First-principles data

r²SCAN gives LaO6ScTc in C2 a computed band gap of 0.3 eV. r²SCAN predicts that CuGeP2 in I-42d has a resistivity times mean free path along worst axis of 14.5 ×10⁻¹⁶ Ω m². r²SCAN predicts that TmMn2Ge2 in I4/mmm has a field gradient Vzz (Mn) of -0.26 ×10²¹ V/m², a field gradient's asymmetry (Mn) of 0.10, a quadrupole coupling size (Mn) of 2.04 MHz, a highest NQR line (Mn) of 0.610 MHz, a field gradient Vzz (Ge) of 8.43 ×10²¹ V/m² and a field gradient's asymmetry (Ge) of 0.00. r²SCAN gives Ga3Ir4La2Mg in P-4m2 a colour CIELAB (L*) of 77, a colour CIELAB (a*) of 2, a colour CIELAB (b*) of -5 and a colour CIELAB (C*) of 5. r²SCAN gives CeGeTi in I4/mmm a states at the Fermi level per eV per atom of its element (Ce 5d) of 0.29, a states at the Fermi level per eV per atom of its element (Ce 4f) of 0.67, a states at the Fermi level per eV per atom of its element (Ti 3d) of 0.27, a states at the Fermi level per eV per atom of its element (Ge 4s) of 0.003 and a states at the Fermi level per eV per atom of its element (Ge 4p) of 0.058. r2SCAN+rVV10 gives As3Rb2 in Fmmm an elastic constant (C11) of 22.6 GPa, an elastic constant (C12) of 16.0 GPa, an elastic constant (C13) of 7.4 GPa, an elastic constant (C22) of 35.2 GPa, an elastic constant (C23) of 11.2 GPa and an elastic constant (C33) of 26.7 GPa. r²SCAN gives InMg2Sn2Sr in P-3m1 a states at Fermi level with spin-orbit coupling of 0.42 per eV per atom. r2SCAN+rVV10 gives CuLaSSrTe2 in Cmcm an energy above hull of 84 meV/atom, a cohesive energy of 4.67 eV/atom, a density of 5.72 g/cm³ and a formation energy with spin-orbit coupling of -1.603 eV/atom.